Relaxed structures from a DFT study of interstitial O at the threading mixed (a+c) dislocation in AlN (P63mc)

They can include metastable forms and reference structures, such as a clean host or a free molecule. Learned potentials proposed many of the starting structures, and made any amorphous part.

The defect in the dipole's cell (Al336N336O, charge -2), relaxed in r2SCAN:
673
Lattice="18.421 -18.8895 1.8583 18.7425 18.8895 -2.6399 0 0 9.9566" pbc="T T T"
N 22.889 11.658 -1.549
N 16.699 11.76 -1.475
Al 27.494 7.212 -1.416
N 19.824 11.706 -1.43
N 15.279 14.538 -1.378
Al 25.94 9.843 -1.27
N 18.454 14.432 -1.256
N 21.548 14.379 -1.284
Al 26.065 4.572 -1.07
Al 24.438 7.2 -1.087
Al 13.497 9.966 -1.144
Al 15.109 7.217 -0.993
Al 22.875 9.869 -1.003
Al 24.459 12.515 -1.02
N 20.387 17.102 -0.98
N 17.307 17.176 -0.982
Al 18.256 7.224 -0.882
Al 21.366 7.204 -0.912
Al 16.649 9.938 -0.942
Al 19.783 9.902 -0.894
Al 15.127 12.687 -0.942
Al 16.83 4.523 -0.79
Al 19.953 4.524 -0.764
Al 23.033 4.518 -0.844
Al 18.291 12.614 -0.801
Al 21.4 12.571 -0.826
Al 24.839 1.837 -0.67
Al 34.496 0.981 -0.624
Al 18.673 1.824 -0.568
Al 21.756 1.822 -0.591
Al 20.056 15.288 -0.583
Al 16.934 15.356 -0.618
Al 23.586 -0.874 -0.37
Al 26.647 -0.784 -0.412
N 31.86 4.635 -0.325
Al 18.899 18.015 -0.276
Al 25.468 -3.548 -0.093
Al 9.44 0.448 -0.063
Al 33.416 3.708 -0.113
N 30.397 -4.246 -0.01
N 7.104 4.418 -0.006
Al 6.554 0.775 0.06
Al 3.5 0.865 0.065
Al 27.202 -6.213 0.206
Al 13.182 -3.687 0.245
Al 28.654 -3.362 0.152
N 29.07 4.53 0.343
N 8.842 7.107 0.316
Al 5.439 3.539 0.395
N 10.379 4.276 0.493
N 27.464 7.21 0.463
N 10.412 9.928 0.472
Al 30.355 -6.088 0.554
N 8.715 -4.675 0.637
Al 8.626 3.437 0.612
N 25.909 9.864 0.615
Al 11.77 -6.383 0.715
Al 30.621 3.609 0.734
Al 7.204 6.215 0.712
N 11.967 7.126 0.665
N 7.17 -7.282 0.794
N 26.055 4.55 0.81
N 24.423 7.202 0.802
N 13.521 9.961 0.772
N 32.675 -1.536 0.906
N 27.85 1.918 0.898
Al 29.046 6.313 0.864
N 15.123 7.203 0.92
N 22.855 9.884 0.89
N 24.416 12.551 0.867
Al 10.26 -9.035 0.979
Al 10.271 -3.893 1.006
N 13.674 4.418 0.974
N 23.038 4.507 1.046
N 18.264 7.217 1.021
N 21.364 7.204 0.983
Al 27.485 8.967 1.035
N 16.66 9.938 0.965
N 19.778 9.91 1.005
N 15.149 12.696 0.966
Al 32.19 -3.367 1.082
N 29.668 -0.732 1.094
N 31.227 1.651 1.085
N 16.847 4.503 1.118
N 19.965 4.512 1.135
Al 10.367 6.135 1.055
N 18.283 12.629 1.101
N 21.373 12.595 1.07
Al 8.744 -6.428 1.206
N 5.816 -4.58 1.168
N 24.873 1.809 1.224
Al 11.94 8.99 1.206
N 34.468 1.058 1.282
N 12.497 1.614 1.34
N 15.599 1.767 1.325
N 18.691 1.806 1.333
N 21.776 1.806 1.304
Al 27.62 3.672 1.295
Al 25.998 6.319 1.302
N 20.014 15.32 1.318
N 16.905 15.373 1.286
Al 13.556 6.268 1.427
Al 24.415 8.97 1.369
Al 13.509 11.811 1.362
N 7.793 -1.976 1.504
N 20.522 -0.907 1.544
N 23.603 -0.904 1.527
N 26.669 -0.86 1.479
Al 22.933 6.299 1.539
Al 15.073 9.038 1.464
Al 22.909 11.646 1.539
N 4.723 -1.839 1.606
N 11.322 -1.332 1.644
N 14.353 -0.995 1.647
N 17.438 -0.917 1.581
Al 34.273 -0.78 1.619
Al 29.332 1.073 1.588
Al 12.159 3.444 1.551
Al 24.621 3.609 1.624
Al 16.712 6.323 1.603
Al 19.838 6.316 1.637
Al 18.217 9.023 1.583
Al 21.332 8.989 1.552
Al 16.681 11.745 1.591
Al 19.822 11.692 1.648
N 18.859 18.055 1.622
N 22.336 -14.384 1.718
N 19.223 -14.334 1.732
Al 7.378 -3.758 1.731
N 22.35 -3.62 1.749
Al 31.326 -0.455 1.68
Al 15.319 3.588 1.727
Al 15.239 14.492 1.678
N 19.248 -3.614 1.769
N 25.485 -3.6 1.811
N 9.413 0.479 1.799
Al 18.448 3.618 1.783
Al 21.55 3.611 1.756
N 33.37 3.813 1.778
Al 18.427 14.403 1.815
Al 21.534 14.354 1.798
Al 18.848 -17.98 1.947
N 16.173 -14.264 1.889
N 20.943 -11.682 1.882
N 24.09 -11.731 1.943
N 22.557 -9.016 1.949
N 20.946 -6.315 1.892
N 24.072 -6.32 1.934
N 16.178 -3.635 1.877
N 6.562 0.813 1.95
Al 23.387 0.92 1.945
N 17.847 -11.64 1.979
N 19.439 -8.988 1.971
N 17.848 -6.307 1.974
Al 4.385 -3.649 1.98
N 28.69 -3.429 2.047
Al 14.126 0.836 2.021
N 3.517 0.895 1.963
Al 17.195 0.9 2.002
Al 20.282 0.909 1.984
Al 26.547 0.967 1.985
Al 32.973 2.035 2.042
N 16.348 -8.98 2.139
N 25.703 -9.02 2.072
N 27.228 -6.247 2.111
N 13.155 -3.761 2.112
Al 17.273 17.128 2.107
Al 20.358 17.071 2.098
Al 20.741 -15.294 2.218
N 14.773 -11.615 2.247
N 14.782 -6.343 2.195
Al 19.025 -1.8 2.223
Al 22.114 -1.795 2.2
Al 25.214 -1.759 2.198
Al 11.173 0.52 2.187
Al 17.673 -15.254 2.296
Al 15.952 -1.824 2.295
Al 9.489 -1.496 2.341
Al 28.333 -1.45 2.29
Al 6.341 -1.023 2.283
Al 3.237 -0.927 2.335
N 5.46 3.572 2.302
Al 22.483 -12.612 2.434
Al 20.827 -4.502 2.393
Al 23.953 -4.488 2.419
Al 12.902 -1.971 2.406
Al 19.382 -12.577 2.458
Al 20.992 -9.897 2.524
N 13.27 -8.979 2.453
Al 19.414 -7.195 2.538
Al 22.518 -7.204 2.511
N 30.405 -6.114 2.474
Al 17.749 -4.504 2.467
N 8.638 3.435 2.501
O 30.49 3.96 2.474
Al 16.324 -12.535 2.643
Al 17.907 -9.876 2.627
Al 24.116 -9.92 2.569
Al 25.663 -7.177 2.616
N 11.718 -6.348 2.594
Al 27.145 -4.372 2.569
N 7.231 6.227 2.621
N 11.734 -11.615 2.664
Al 16.351 -7.204 2.702
Al 14.724 -4.554 2.664
Al 8.193 1.591 2.657
Al 5.113 1.742 2.66
Al 2.031 1.804 2.66
N 28.973 6.342 2.748
Al 27.254 -9.932 2.764
N 10.146 -3.667 2.775
Al 32.025 4.709 2.826
Al 14.842 -9.865 2.881
N 10.212 -9.008 2.859
Al 28.803 -7.095 2.873
N 27.431 8.965 2.92
Al 13.29 -12.529 3.011
Al 13.299 -7.218 3.017
N 32.148 -3.379 2.962
N 10.422 6.129 2.977
N 8.692 -6.372 3.084
Al 11.707 -4.562 3.11
Al 30.385 -4.247 3.053
N 28.664 0.508 3.146
Al 7.105 4.378 3.056
N 11.976 8.965 3.123
N 27.568 3.582 3.168
N 25.947 6.283 3.189
Al 11.792 -9.881 3.267
N 13.583 6.248 3.338
N 24.376 8.956 3.257
N 13.549 11.789 3.281
N 12.141 3.451 3.444
N 22.885 6.286 3.433
Al 8.813 7.097 3.376
N 15.094 9.025 3.376
N 21.311 8.987 3.448
N 22.893 11.653 3.429
Al 10.265 -7.266 3.453
N 34.237 -0.739 3.502
N 24.534 3.597 3.513
Al 29.055 4.598 3.45
N 16.706 6.307 3.509
N 19.81 6.302 3.537
N 18.218 9.017 3.486
Al 10.385 9.923 3.534
N 16.708 11.744 3.499
N 19.827 11.702 3.547
N 7.282 -3.673 3.597
N 31.304 -0.35 3.569
N 15.294 3.566 3.634
Al 10.425 4.305 3.578
Al 27.501 7.208 3.569
N 15.303 14.489 3.588
N 18.406 3.594 3.687
N 21.487 3.588 3.654
Al 11.951 7.137 3.725
Al 25.944 9.837 3.706
N 18.458 14.423 3.721
N 21.55 14.376 3.694
N 18.856 -17.943 3.848
Al 8.834 -4.638 3.752
N 23.251 0.876 3.839
N 26.255 0.944 3.847
Al 13.5 9.954 3.835
Al 7.223 -7.278 3.888
N 4.323 -3.606 3.872
Al 32.591 -1.574 3.943
N 14.095 0.8 3.916
N 17.148 0.866 3.9
N 20.207 0.873 3.883
N 33.092 2.086 3.925
Al 26.104 4.511 3.897
Al 24.449 7.185 3.889
Al 13.653 4.46 4.035
Al 15.11 7.213 3.985
Al 16.654 9.929 4.036
Al 22.88 9.863 3.974
Al 24.461 12.512 3.957
Al 15.138 12.661 4.034
N 20.388 17.096 3.999
N 17.304 17.15 4.004
N 20.756 -15.266 4.12
N 18.976 -1.836 4.121
N 22.06 -1.837 4.099
N 25.151 -1.829 4.095
N 11.153 0.551 4.062
Al 23.037 4.52 4.13
Al 18.258 7.221 4.096
Al 21.369 7.203 4.065
Al 19.786 9.899 4.083
N 17.672 -15.215 4.19
N 15.907 -1.862 4.191
N 28.25 -1.855 4.211
N 9.43 -1.387 4.243
N 6.286 -0.97 4.186
N 3.189 -0.882 4.236
Al 28.06 1.9 4.193
Al 16.83 4.522 4.188
Al 19.952 4.524 4.213
Al 18.294 12.606 4.175
Al 21.403 12.567 4.151
N 22.495 -12.593 4.336
Al 5.831 -4.608 4.263
N 20.791 -4.528 4.293
N 23.923 -4.527 4.326
N 12.882 -2.024 4.285
Al 34.541 1.013 4.326
Al 24.771 1.856 4.321
N 19.383 -12.556 4.354
N 20.986 -9.891 4.424
N 19.388 -7.204 4.434
N 22.504 -7.219 4.415
N 17.705 -4.531 4.36
Al 29.531 -0.519 4.391
Al 12.5 1.678 4.41
Al 15.584 1.797 4.399
Al 18.667 1.824 4.409
Al 21.736 1.822 4.383
Al 16.932 15.337 4.361
Al 20.055 15.284 4.395
N 16.312 -12.502 4.531
N 17.889 -9.865 4.52
N 24.122 -9.925 4.477
N 25.659 -7.218 4.53
N 14.662 -4.585 4.548
N 27.105 -4.493 4.484
N 8.145 1.654 4.547
Al 17.365 -17.025 4.572
N 16.311 -7.208 4.591
Al 7.742 -2.052 4.602
Al 20.51 -0.886 4.62
Al 23.599 -0.87 4.596
Al 26.663 -0.798 4.566
Al 31.543 1.302 4.563
N 2.007 1.849 4.557
N 5.08 1.789 4.559
N 27.28 -9.954 4.681
Al 4.693 -1.875 4.683
Al 11.293 -1.215 4.739
Al 14.342 -0.952 4.722
Al 17.427 -0.892 4.658
N 31.876 4.711 4.664
Al 18.895 18.014 4.692
Al 19.249 -14.368 4.814
Al 22.351 -14.414 4.792
N 14.814 -9.842 4.767
N 28.838 -7.14 4.794
Al 19.242 -3.593 4.847
Al 22.34 -3.595 4.822
N 29.991 2.202 4.763
N 13.268 -12.449 4.893
N 13.245 -7.233 4.901
Al 25.474 -3.564 4.882
Al 9.441 0.447 4.915
Al 33.404 3.73 4.898
Al 16.213 -14.303 4.982
Al 20.955 -11.695 4.96
Al 24.082 -11.743 5.011
Al 22.553 -9.011 5.024
Al 20.943 -6.299 4.969
Al 24.059 -6.301 5.005
N 11.624 -4.637 4.979
N 30.414 -4.304 4.959
Al 16.181 -3.607 4.961
Al 6.556 0.774 5.038
Al 3.505 0.866 5.042
N 7.105 4.417 4.972
Al 17.878 -11.654 5.066
N 11.744 -9.872 5.148
Al 19.45 -8.985 5.052
Al 25.681 -9.022 5.14
Al 17.858 -6.291 5.057
Al 28.645 -3.501 5.11
Al 16.38 -8.97 5.227
Al 27.19 -6.25 5.186
Al 13.183 -3.685 5.222
Al 14.835 -11.607 5.338
N 10.207 -7.283 5.333
Al 14.806 -6.322 5.288
N 28.897 4.734 5.287
N 8.842 7.106 5.294
Al 5.439 3.539 5.373
Al 13.314 -8.987 5.546
Al 30.363 -6.121 5.536
N 10.379 4.275 5.471
N 27.424 7.276 5.45
N 10.412 9.923 5.451
N 8.715 -4.676 5.614
Al 8.626 3.436 5.591
Al 30.435 3.779 5.558
N 11.967 7.124 5.643
N 25.892 9.888 5.592
Al 11.77 -6.381 5.692
Al 7.204 6.214 5.69
Al 11.78 -11.626 5.762
N 7.173 -7.287 5.769
N 32.64 -1.637 5.822
N 26.017 4.554 5.78
N 24.406 7.212 5.775
N 13.522 9.954 5.752
N 24.409 12.56 5.845
Al 29.002 6.421 5.884
N 15.123 7.201 5.899
N 16.662 9.932 5.944
N 22.849 9.889 5.867
N 15.157 12.674 5.946
Al 10.256 -9.031 5.955
Al 10.27 -3.892 5.982
Al 32.208 -3.436 6.022
N 13.673 4.417 5.953
N 23.018 4.516 6.024
Al 10.367 6.134 6.034
N 18.262 7.216 6
N 21.357 7.207 5.961
Al 27.465 9.012 6.023
N 19.776 9.91 5.983
N 21.371 12.597 6.048
N 5.817 -4.582 6.145
N 27.801 1.92 6.09
N 16.844 4.502 6.096
N 19.956 4.513 6.113
N 18.284 12.625 6.079
Al 8.743 -6.428 6.183
N 29.588 -0.527 6.249
N 34.631 1.03 6.22
N 24.767 1.839 6.209
Al 11.94 8.987 6.186
N 12.496 1.614 6.318
N 15.596 1.767 6.303
N 18.68 1.806 6.312
N 21.745 1.808 6.283
Al 27.593 3.72 6.315
Al 25.979 6.33 6.264
Al 24.408 8.977 6.346
Al 13.513 11.803 6.344
N 20.013 15.319 6.297
N 16.905 15.36 6.269
N 31.734 1.153 6.438
Al 13.555 6.267 6.406
Al 15.073 9.035 6.444
N 17.374 -16.976 6.457
N 7.794 -1.976 6.481
N 20.517 -0.906 6.523
N 23.593 -0.9 6.501
N 26.632 -0.856 6.451
Al 34.241 -0.784 6.546
Al 12.158 3.444 6.529
Al 22.924 6.306 6.519
Al 21.329 8.991 6.53
Al 22.907 11.649 6.517
N 4.725 -1.842 6.584
N 11.324 -1.331 6.622
N 14.353 -0.994 6.625
N 17.437 -0.917 6.559
Al 29.633 1.462 6.618
Al 24.594 3.632 6.614
Al 16.71 6.323 6.582
Al 19.834 6.316 6.615
Al 18.217 9.021 6.562
Al 16.686 11.737 6.571
Al 19.822 11.692 6.626
N 18.862 18.055 6.592
N 22.337 -14.384 6.696
N 19.223 -14.332 6.709
Al 7.378 -3.758 6.709
N 19.249 -3.614 6.747
N 22.351 -3.621 6.728
Al 31.332 -0.591 6.738
Al 15.317 3.588 6.706
Al 21.536 3.614 6.734
Al 15.244 14.468 6.654
N 25.489 -3.601 6.794
N 9.414 0.479 6.777
Al 26.382 0.975 6.785
Al 18.442 3.619 6.762
N 33.428 3.777 6.758
Al 18.429 14.399 6.794
Al 21.533 14.355 6.776
Al 18.86 -17.973 6.921
N 16.166 -14.258 6.866
N 20.943 -11.682 6.86
N 24.089 -11.732 6.921
N 19.439 -8.988 6.949
N 22.558 -9.017 6.928
N 20.946 -6.316 6.87
N 24.073 -6.322 6.911
N 16.179 -3.633 6.855
N 6.567 0.813 6.928
N 3.533 0.893 6.941
Al 23.332 0.918 6.93
N 17.846 -11.638 6.957
N 17.849 -6.306 6.953
Al 4.385 -3.651 6.957
N 28.7 -3.497 7.001
Al 14.124 0.836 7
Al 17.189 0.9 6.981
Al 20.263 0.908 6.965
Al 33.202 1.975 7.05
N 16.351 -8.974 7.118
N 25.702 -9.023 7.052
N 27.224 -6.259 7.098
N 13.157 -3.758 7.09
Al 28.27 -1.611 7.073
Al 17.28 17.13 7.063
Al 20.358 17.072 7.072
Al 20.742 -15.293 7.195
N 14.773 -11.597 7.226
N 14.784 -6.339 7.173
Al 19.022 -1.801 7.201
Al 22.107 -1.799 7.173
Al 25.194 -1.763 7.179
Al 11.173 0.52 7.166
Al 17.672 -15.249 7.277
Al 15.951 -1.824 7.274
Al 9.49 -1.499 7.319
Al 6.342 -1.024 7.261
Al 3.237 -0.927 7.311
N 5.465 3.573 7.281
Al 19.381 -12.576 7.436
Al 22.483 -12.612 7.412
N 13.272 -8.966 7.431
Al 17.749 -4.504 7.445
Al 20.827 -4.503 7.371
Al 23.952 -4.492 7.395
Al 12.903 -1.969 7.384
N 30.414 3.68 7.386
Al 20.992 -9.897 7.502
Al 24.115 -9.922 7.549
Al 19.415 -7.195 7.516
Al 22.518 -7.205 7.489
N 30.409 -6.129 7.46
N 8.64 3.436 7.48
Al 16.319 -12.528 7.621
N 11.72 -11.58 7.643
Al 17.907 -9.875 7.606
Al 25.658 -7.183 7.6
N 11.718 -6.341 7.571
Al 14.725 -4.551 7.642
Al 27.139 -4.393 7.556
Al 8.196 1.592 7.635
Al 5.12 1.742 7.639
Al 2.052 1.803 7.64
N 7.232 6.229 7.6
Al 27.253 -9.934 7.743
Al 16.351 -7.201 7.682
Al 31.935 4.565 7.733
N 10.204 -8.989 7.837
N 10.146 -3.661 7.751
N 28.969 6.351 7.765
Al 14.843 -9.854 7.864
Al 28.804 -7.103 7.856
N 32.17 -3.443 7.917
N 27.426 8.977 7.907
Al 13.281 -12.484 8.02
Al 13.301 -7.209 7.995
Al 30.405 -4.265 8.041
Al 7.108 4.38 8.035
N 10.422 6.132 7.956
N 8.688 -6.362 8.063
Al 11.707 -4.555 8.087
N 11.975 8.972 8.103
Al 11.788 -9.852 8.246
N 27.519 3.701 8.19
N 25.923 6.316 8.155
N 24.368 8.968 8.236
N 13.583 6.25 8.317
N 13.542 11.809 8.261
Al 10.263 -7.251 8.433
N 34.236 -0.754 8.448
N 12.141 3.452 8.422
Al 29.127 4.56 8.406
N 22.881 6.287 8.415
Al 8.813 7.102 8.355
N 15.091 9.031 8.355
N 21.308 8.989 8.427
N 24.536 3.598 8.507
N 16.705 6.309 8.488
N 19.808 6.303 8.516
N 18.214 9.022 8.466
Al 10.385 9.935 8.513
N 7.281 -3.669 8.576
N 31.306 -0.596 8.584
N 29.499 1.272 8.596
N 15.294 3.566 8.613
N 21.488 3.586 8.633
Al 10.425 4.306 8.556
Al 8.834 -4.63 8.732
N 26.351 0.926 8.678
N 18.407 3.594 8.666
Al 11.95 7.142 8.704
N 18.905 -17.948 8.821
N 23.291 0.878 8.829
Al 7.216 -7.262 8.869
N 4.321 -3.603 8.85
N 14.097 0.8 8.895
N 17.152 0.866 8.88
N 20.22 0.874 8.865
N 33.07 2.053 8.917
N 28.195 -1.691 8.97
Al 32.661 -1.648 8.952
N 11.154 0.551 9.041
Al 31.347 1.279 9.011
Al 27.854 1.988 8.987
Al 13.654 4.461 9.014
N 20.769 -15.266 9.099
N 18.974 -1.836 9.099
N 22.056 -1.836 9.074
N 25.14 -1.807 9.078
N 17.699 -15.219 9.173
Al 5.828 -4.602 9.243
N 15.906 -1.863 9.17
N 9.429 -1.386 9.222
N 6.285 -0.968 9.164
N 3.188 -0.88 9.212
Al 29.584 -0.553 9.234
N 19.387 -12.554 9.333
N 22.498 -12.59 9.315
N 17.704 -4.533 9.339
N 20.791 -4.528 9.271
N 23.926 -4.519 9.302
N 12.881 -2.025 9.263
N 20.988 -9.889 9.402
N 19.388 -7.204 9.413
N 22.506 -7.215 9.393
Al 12.5 1.678 9.389
Al 15.586 1.797 9.378
N 16.317 -12.505 9.507
N 17.889 -9.866 9.498
N 24.125 -9.919 9.457
N 25.667 -7.198 9.511
N 14.662 -4.587 9.527
N 27.132 -4.425 9.47
N 8.144 1.654 9.526
N 1.998 1.847 9.54
N 5.077 1.79 9.539
Al 17.429 -17.036 9.555
N 16.308 -7.214 9.571
Al 7.74 -2.048 9.581
Al 17.426 -0.893 9.637
Al 20.507 -0.887 9.6
N 27.281 -9.947 9.66
Al 4.691 -1.872 9.661
Al 11.292 -1.215 9.717
Al 14.341 -0.953 9.701
Al 19.263 -14.366 9.793
Al 22.357 -14.412 9.77
N 14.808 -9.862 9.75
N 28.838 -7.123 9.772
Al 19.241 -3.594 9.826
Al 22.338 -3.594 9.801
N 13.26 -12.508 9.894
Al 20.957 -11.693 9.939
N 13.245 -7.237 9.88
Al 20.943 -6.299 9.948
Al 16.18 -3.608 9.94
Al 16.23 -14.305 9.959
Al 17.879 -11.655 10.043
Al 24.085 -11.739 9.99
Al 19.45 -8.985 10.031
Al 22.554 -9.008 10.002
Al 17.856 -6.294 10.036
Al 24.06 -6.294 9.986
N 11.623 -4.638 9.956
N 11.746 -9.882 10.128
Al 25.685 -9.01 10.119
Al 16.375 -8.98 10.206
Al 14.824 -11.641 10.319
N 10.207 -7.284 10.313
Al 14.805 -6.325 10.267
Al 13.314 -8.994 10.526
Al 11.793 -11.643 10.745
N 17.347 -16.994 11.458
